Formula  Symmetry  Method  Electron band mass [m₀]
Ag2ZrS3  Cc  DFT-r2SCAN  1.30
CrCl2  Pnnm  r2SCAN+U  2.90
Na2LaAtO6  R-3  DFT-r2SCAN  0.85
PaBr2Cl  Imm2  r2SCAN+rVV10  2.20
K2Pt(NO2)3Cl3  P2_1/m  DFT-r2SCAN  2.80
BaFeOsO6  P312  r2SCAN+U  2.00
MnAu2(CN)8·8H2O  P-1  r2SCAN+rVV10  3.00
CsSrVS4  P21/m  r2SCAN+rVV10  2.30
C12H17Cl2N2O3Re  P1  r2SCAN+rVV10  14.00
CsBaNpO4  I4mm  DFT-r2SCAN  4.30
Rb2TiSi3O9  P6_3/m  DFT-r2SCAN  5.10
KAmAsS4  P2_1/m  r2SCAN+rVV10  1.50